Calculated properties

formula	symmetry	case	functional	remark	result	experiment
Al2SnSe4	Cccm	-	a learned potential, on slabs that it relaxed and DFT didn't	-	mean surface energy of the equilibrium shape, from slabs that a learned potential relaxed and DFT didn't 0.34 J/m²; share of the equilibrium shape on its main form of face, from slabs that a learned potential relaxed and DFT didn't 27 %; flatness of the equilibrium shape, from slabs that a learned potential relaxed and DFT didn't 1.04; elongation of the equilibrium shape, from slabs that a learned potential relaxed and DFT didn't 2.2; sphericity of the equilibrium shape, from slabs that a learned potential relaxed and DFT didn't 0.85	-
TaReIr2	Pmm2	-	r²SCAN, from the Fermi surface	-	mean plasma frequency 5.54 eV	-
LiMg4RhF12	I41md	(110) surface	r2SCAN meta-GGA	-	surface energy 0.96 J/m²	-
lutetium tritelluride (LuTe3)	P2_1/c	-	r²SCAN+rVV10	-	volume 33.5 Å³ per atom	-
ordered Sc0.1Al0.9N	P3m1	(10-11) surface	r2SCAN meta-GGA	may be polar	surface energy 2.46 J/m²	-
Li4P2Se6	C2/m	-	derived from HSE06, and from the study of doping limits (r²SCAN+rVV10, against HSE06's band edges)	-	span between the two doping limits 0.95 eV	-
Sr3IrO6	P21/c	-	r²SCAN+rVV10	-	elongation of the equilibrium shape 1.02; share of the equilibrium shape on its main form of face 21 %; mean surface energy of the equilibrium shape 1.29 J/m²; formation energy of a 5 nm particle -2.196 eV per atom; sphericity of the equilibrium shape 0.95	-
Ca2Pd2Ge	Cmce	(131) surface	r²SCAN+rVV10	-	work function 3.42 eV	-
ferrous aluminate (FeAl2O4)	I4_1/amd	-	r²SCAN+U	-	density 4.26 g/cm³; energy above competing phases -7 meV/atom	FeAl2O4 (hercynite, Fd-3m): density 4.3 g/cm³
ordered Ge0.375Si0.625	Pmma	(001) surface	r²SCAN+rVV10	-	surface energy 1.28 J/m²	-
TiTa2C2	R-3m	-	r2SCAN meta-GGA	-	volume 12.4 Å³ per atom	-
W2Si2SeS7	Pc	-	HSE06+D3	-	calculated least direct gap 2.43 eV; calculated band gap with spin-orbit coupling 2.10 eV; density 4.51 g/cm³; energy above competing phases 51 meV/atom	-
4H-carborundum	-	(10-16) surface	r2SCAN meta-GGA	may be polar	surface energy 3.49 J/m²	SiC (phase not stated): mean surface energy 2.8 J/m² (ceramic)
TiZn16Sn15As8P24	P1	-	r²SCANh	-	formation energy -0.30 eV per atom	-
vanadyl arsenate (VO(AsO4))	Cc	-	derived from HSE06, and from the study of self-trapping (r²SCAN+rVV10, with the carrier's self-interaction removed), with any spin-orbit correction	-	calculated band gap, with any spin-orbit shift, less the depth of the self-trapped electron's level 2.54 eV	-
Mn2Ir3Pd2	I4/mmm	-	r2SCAN meta-GGA	-	volume 14.3 Å³ per atom	-
CaMgSn2S4	R-3m	-	r²SCAN+rVV10	-	formation energy -1.19 eV per atom	-
RaRh2P4	I4/mmm	-	r2SCAN meta-GGA	-	volume 19.4 Å³ per atom	-
KTaTe2	P6_3/mmc	-	r²SCAN+rVV10	-	net magnetic moment 0.00 μB per atom	-
CsHf11Bi3	P-3m1	-	r2SCAN meta-GGA	-	share of the equilibrium shape on its main form of face 91 %; flatness of the equilibrium shape 18.15; elongation of the equilibrium shape 1; sphericity of the equilibrium shape 0.31	-
Ni6IrCu	P4/nmm	-	r2SCAN meta-GGA	-	density 11.29 g/cm³; energy above competing phases 31 meV/atom; cohesive energy 4.84 eV/atom; states at Fermi level 0.96 per eV per atom	-
BaSr3HfSnO7S	C2/m	-	r2SCAN meta-GGA	-	bulk modulus 109 GPa	-
Ac3AlO6	Cmc21	(221) surface	r2SCAN meta-GGA	may be polar	surface energy 0.98 J/m²	-
LaHfF7	P2_1/c	-	r2SCAN meta-GGA	-	net magnetic moment 0.00 μB per atom	-
HgTa2S4	Pmm2	-	r²SCAN+rVV10	-	volume 21.8 Å³ per atom	-
magnesium chromate(VI) (MgCrO4)	C2/m	-	r2SCAN meta-GGA	-	net magnetic moment 0.00 μB per atom	-
Co3NiAlSi3	Pm	-	r2SCAN meta-GGA	-	density 6.12 g/cm³; energy above competing phases 151 meV/atom; cohesive energy 4.93 eV/atom; states at Fermi level 0.20 per eV per atom	-
Pd3ThS4	Pm-3n	-	r2SCAN meta-GGA	-	bulk modulus 118 GPa	-
LiNbO3-type PbZnO3	-	-	r2SCAN meta-GGA	-	mean linear thermal expansion at 300 K in the full quasi-harmonic approximation by r2SCAN 10.3 10⁻⁶/K; share of the positive part of the expansion at 300 K that modes with a negative Grüneisen parameter cancel, by r2SCAN 0.00 %	-
Zr34Mo2O37	Amm2	neutral vacant oxygen site	r2SCAN meta-GGA	-	change of the net moment by a vacancy 1.95 μB	-
MoO3·H2O	P-1	-	G₀W₀@r²SCAN	-	least direct gap by G0W0 from r2SCAN 5.76 eV; excess of the least direct gap over the band gap by G0W0 from r2SCAN 0.07 eV	-
KInS2	C2/c	(110) surface, against: water	r²SCAN+rVV10	a learned potential puts a cut that couldn't be used 0.09 J/m² lower	semilocal ionisation energy 5.85 eV; semilocal electron affinity 3.11 eV	-